Computed values

| crystal | symmetry | functional | density ρ [g/cc] | mean nearest-neighbor separation [Å] | a [Å] | unit-cell edge length c [Å] | ⟨d⟩ from the Ag site to its 9 NNs [Å] |
|---|---|---|---|---|---|---|---|
| ZrAgAl | P-62m, no. 189 | GGA-PBEsol | 6.833 | 2.693 | 6.762 | 4.162 | 2.777 |